orthorhombic Al2ZrO5 in Cmcm by AFQMC on cohesion (with the RPA's size correction) => auxiliary-field QMC cohesive energy E_coh 6.76 eV atom⁻¹, relative correlation contribution to the cohesive energy 30 %
tetragonal Pb3Ti2O7 in I4/mmm by AFQMC on cohesion (with the RPA's size correction) => auxiliary-field QMC cohesive energy E_coh 5.36 eV atom⁻¹, relative correlation contribution to the cohesive energy 50 %
triclinic BeMoSiO6 in P1 by AFQMC on cohesion (with the RPA's size correction) => auxiliary-field QMC cohesive energy E_coh 5.90 eV atom⁻¹, relative correlation contribution to the cohesive energy 42 %
2H-WS2 in P63/mmc by AFQMC on cohesion (with the RPA's size correction) => auxiliary-field QMC cohesive energy E_coh 5.90 eV atom⁻¹, relative correlation contribution to the cohesive energy 62 % [experiment: cohesive energy = 5.71 eV per atom (heats of formation)]